First-principles data

At the BEEF-vdW on rev-vdW-DF2 geometries level, an ordered monolayer of the phosphonic acid C2H7O3P (R-PO(OH)2 → RPO3H* + ½ H2, R = ethyl) on pristine W(110) (remark: this kind of calculation missed its lab check) shows a packing density with the lowest energy per molecule (out of 3.54, 4.04 and 4.72) of 3.54 molecules/nm².

At the BEEF-vdW on rev-vdW-DF2 geometries level, an ordered monolayer of the thiol C11H24S (R-SH → RS* + H*, R = undecyl, H* on a surface anion) on adsorbate-free Cu2O(111) (remark: this kind of calculation missed its lab check; a non-stoichiometric surface may be more stable; at one density or more, the molecules pull a cation off the surface, and may etch it; at one density or more, includes a rearrangement of the surface) shows a packing density with the lowest energy per molecule (out of 3.23 and 4.84) of 3.23 molecules/nm².

At the BEEF-vdW on rev-vdW-DF2 geometries level, an ordered monolayer of the phosphonic acid C2H7O3P (R-PO(OH)2 → RPO3H* + H*, R = ethyl, H* on a surface anion) on bare (101) surface of anatase TiO2 (remark: this kind of calculation missed its lab check; at one density or more, protons moved, so the layer isn't quite the equation's product) shows a packing density with the lowest energy per molecule (out of 2.58, 3.45 and 5.17) of 3.45 molecules/nm².

According to r²SCAN+rVV10 on rev-vdW-DF2 geometries, an ordered monolayer of the sulfonic acid C18H38O3S (R-SO3H → RSO3* + H*, R = octadecyl, H* on a surface anion) on bare monoclinic WO3(001) (remark: this kind of calculation missed its lab check; at one density or more, protons moved, so the layer isn't quite the equation's product) has a packing density with the lowest energy per molecule (out of 1.84 and 3.69) of 3.69 molecules/nm².

According to optB88-vdW on rev-vdW-DF2 geometries, an ordered monolayer of the thiol C12H26S (R-SH → RS* + H*, R = dodecyl, H* on a surface anion) on clean monoclinic HfO2(-111) (remark: this kind of calculation missed its lab check; at one density or more, protons moved, so the layer isn't quite the equation's product) has a packing density with the lowest energy per molecule (out of 2.29 and 4.58) of 2.29 molecules/nm².

At the optB88-vdW on rev-vdW-DF2 geometries level, an ordered monolayer of the carboxylic acid C7H6O2 (R-COOH → RCOO* + ½ H2, R = phenyl) on bare Mo(110) (remark: this kind of calculation missed its lab check; at one density or more, a carboxylate has bent over, and binds through its carbon too) shows a packing density with the lowest energy per molecule (out of 3.58, 4.09 and 4.77) of 3.58 molecules/nm².

At the rev-vdW-DF2 level, an ordered monolayer of the silanetriol C4H12O3Si (O-H* + R-Si(OH)3 → O-Si(OH)2R* + H2O, R = butyl) on hydroxyl-covered (0001) plane of α-phase Al2O3 with 15.3 × 10¹⁴ bridging OH groups per cm² (remark: this kind of calculation missed its lab check; the silanes aren't cross-linked) shows a packing density with the lowest energy per molecule (out of 3.41 and 5.11) of 3.41 molecules/nm².

At the BEEF-vdW on rev-vdW-DF2 geometries level, an ordered monolayer of the phosphonic acid C12H27O3P (R-PO(OH)2 → RPO3H* + H*, R = dodecyl, H* on a surface anion) on clean monoclinic ZrO2(-111) (remark: this kind of calculation missed its lab check; at one density or more, a proton has passed between the heads, so the equation gives their average form; at one density or more, protons moved, so the layer isn't quite the equation's product) shows a packing density with the lowest energy per molecule (out of 2.25 and 4.51) of 2.25 molecules/nm².

At the optB88-vdW on rev-vdW-DF2 geometries level, an ordered monolayer of the phosphonic acid C8H19O3P (R-PO(OH)2 → RPO3H* + ½ H2, R = octyl) on bare Ru(0001) (remark: this kind of calculation missed its lab check) shows a packing density with the lowest energy per molecule (out of 3.17, 3.97 and 4.54) of 4.54 molecules/nm².

According to optB88-vdW on rev-vdW-DF2 geometries, an ordered monolayer of the carboxylic acid C19H38O2 (R-COOH → RCOO* + ½ H2, R = octadecyl) on pristine Cu(100) (remark: this kind of calculation missed its lab check) has a packing density with the lowest energy per molecule (out of 3.94, 4.51 and 5.26) of 5.26 molecules/nm².

According to BEEF-vdW on rev-vdW-DF2 geometries, an ordered monolayer of the alkene C4H8 (Si-H* + R-CH=CH2 → Si-CH2CH2R*, R = ethyl) on H-passivated Si(111) surface with one H per top-layer Si (remark: this kind of calculation missed its lab check) has a packing density with the lowest energy per molecule (out of 3.13, 3.91 and 5.21) of 3.13 molecules/nm².

According to r²SCAN+rVV10 on rev-vdW-DF2 geometries, an ordered monolayer of the thiol C12H26S (R-SH → RS* + H*, R = dodecyl, H* on a surface anion) on bare AlN(10-10) (remark: this kind of calculation missed its lab check) has a packing density with the lowest energy per molecule (out of 2.59, 3.24 and 4.32) of 2.59 molecules/nm².

According to rev-vdW-DF2, an ordered monolayer of the thiol C8H18S (R-SH → RS* + ½ H2, R = octyl) on pristine Au(111) (remark: this kind of calculation missed its lab check; without the metal adatoms that real thiolates bind; without the herringbone reconstruction) has a packing density with the lowest energy per molecule (out of 3.92, 4.58 and 5.49) of 4.58 molecules/nm².

At the r²SCAN+rVV10 on rev-vdW-DF2 geometries level, an ordered monolayer of the alcohol C8H18O (R-OH → RO* + ½ H2, R = octyl) on bare Co(0001) (remark: this kind of calculation missed its lab check) shows a packing density with the lowest energy per molecule (out of 3.81, 4.76 and 5.44) of 3.81 molecules/nm².